formula & symmetry & system & method & remark & magnetic moment [μB per atom] & measured \\
\hline
cobalt aluminide & Cm & - & DFT-r2SCAN & - & 0.41 & - \\
Fe$_3$NiB$_2$ & Fmm2 & +1.12% shear deformation between [001] and [100] & AM05 & - & 0.99 & - \\
VSn$_2$S$_6$ & P$\bar{3}$m1 & pressurized to 3 GPa & rev-vdW-DF2 & - & 0.12 & - \\
tetragonal BaO6RuSnSr & I-4, no. 82 & - & DFT-PBE & - & 0.20 & - \\
Fe$_2$CoNi & P$\bar{6}$m2 & - & DFT-PBE & - & 1.58 & - \\
MnNbO$_4$ & Cmmm & pressurized to 4 GPa & DFT-PBEsol & - & 0.64 & - \\
Fe2Pt3Ni3 & Pmm2 & - & DFT-PBEsol & - & 1.19 & - \\
Ti$_2$Si$_3$C$_3$Sn$_2$ & P3m1 & lattice parameters set to Pb$_2$Si$_3$C$_3$Sn$_2$ values & rev-vdW-DF2 & - & 0.14 & - \\
CoAgAl$_2$ & P4/mmm & -3.6% biaxial strain parallel to (001), zero out-of-plane strain & DFT-r2SCAN & - & 0.14 & - \\
LiFeF$_4$ & Cmmm & - & LAK & not the ground state & 0.83 & - \\
MnTiO3 & R3c & - & DFT (LDA) & - & 0.00 & - \\
CoCu$_3$ & P4/mmm & - & DFT-PBE & - & 0.41 & - \\
FeNiB$_2$ & Amm2 & (001) plane strained biaxially by -1% & DFT-PBEsol & - & 0.23 & - \\
Ge$_2$VSbTe$_5$ & P3m1 & (0001) plane strained biaxially by -0.75% & DFT (LDA) & - & 0.23 & - \\
IrMnCoSi & F$\bar{4}$3m & - & DFT-r2SCAN & - & 1.25 & - \\
Mn$_2$Cu$_2$GeSb & Pmm2 & +2% biaxial strain parallel to (100), zero out-of-plane strain & DFT-PBEsol & - & 0.95 & - \\
Fe4N & Pm-3m & - & DFT-PBE & - & 2.03 & saturation moment per atom = 1.8 μB \\
SbVS$_4$ & P6$_3$/mmc & - & vdW-DF-C09 & - & 0.15 & - \\
FePb2TaO6 & C2/m & - & rSCAN & - & 0.50 & - \\
zirconium cobalt hydride & Cmcm & spin-polarized, FM & DFT-PBE & - & 0.12 & - \\
CoIr & P4/nmm & ordered, space group P4/nmm, 17% unlike pairs & PW91 & - & 0.86 & - \\
manganese arsenide & P6$_3$/mmc & - & DFT-PBE & - & 1.25 & saturation moment per atom = 1.7 μB (NiAs type, extrapolated to 0 K, magnetization) \\
CoAgCu$_2$ & Pmm2 & uniaxial [001] strain of +1.6% & DFT (LDA) & - & 0.36 & - \\
HfTi$_2$MoO$_8$ & Cmmm & - & DFT-r2SCAN & - & 0.17 & - \\